Computed values

Compound  Space group  System  Functional  Remark  Result
(100)-oriented ZrCoSi3 surface  Cmmm  5.7 Å thin film  HSE06  doubtful: it includes the strain energy of another functional's geometry  surface energy γ 2.1 J m-2
TiPtSTe3  P3m1  neutral Pt-on-Ti antisite, 24-atom cell  r2SCAN+rVV10  doubtful  net spin magnetization integrated over the cell 0.514 μB
LaIn6  P4/nbm  (100) surface, 9.8 Å film  r2SCAN  -  surface energy γ 0.8 J m-2
(110)-oriented Ti3Pd2 surface  P4/mmm  6.0 Å thin film  PBEsol  -  magnetic moment 0.0 Bohr magnetons per atom
Mg3AlSc2Cd2  Immm  -  r2SCAN  doubtful: the cell and its end members may not have kept one structure  energy of mixing ΔE_mix (reference states: Mg2ScCd and Al2ScCd, both in space group I4/mmm) -28.19 meV per atom
(100)-oriented silver monochloride surface  P4_2/mnm  7.1 Å thin film  PBEsol  -  surface energy γ 0.1 J m-2
HfZr3Se6Te2  P3m1  S dopant on a Se site (site 2 of 6), 1 of 24 replaced  r2SCAN+D3(BJ)  -  electronic density of states near the Fermi level (within about 0.4 eV) 0.160 states/eV per atom
(11-20)-oriented CoPdGe2Si2 surface  R3m  5.9 Å thin film  SG4  -  theoretical VBM–CBM gap 0.0 eV
In3Al2P5  Cm  Sn dopant on an Al site (site 1 of 2), 1 of 6 replaced  PET-OMat-S (machine-learned potential)  -  substitution energy E_sub 1.3 eV
Al5As2Sb3  R3m  (11-20) surface, 4.2 Å film  r2SCAN  -  surface energy γ 0.5 J m-2
(0001)-oriented Zr3N2 surface  R-3c  7.8 Å thin film  r2SCAN  -  mean nearest-neighbour (NN) spacing 2.151 Å; vertical distance between the film's topmost and bottommost nuclei 6.892 Å; shortest nearest-neighbor distance 2.050 Å
PdPS  Pbcn  sheet, 2 layers  HSE06+D3  -  mean nearest-neighbour (NN) spacing 2.160 Å; thickness between the outermost atoms 10.97 Å; avg. interlayer spacing 6.851 Å
WSSe  Pnma  sheet, 3 layers  rVV10  -  cleavage energy Ecl 0.5 J m-2
Ba5V5O14  P-3m1  -  r2SCAN  -  maximum atom-resolved spin moment 1.769 μB
Mg2Au9Ag  P4/mmm  Cd dopant on a Mg site, 1 of 4 replaced  rev-vdW-DF2  -  electronic density of states near the Fermi level (within about 0.4 eV) 0.293 states/eV per atom
BaAg2Te2  Pnma  (010) surface, 9.2 Å film  mBEEF  -  theoretical smallest valence-to-conduction band gap at the same k-point 1.486 eV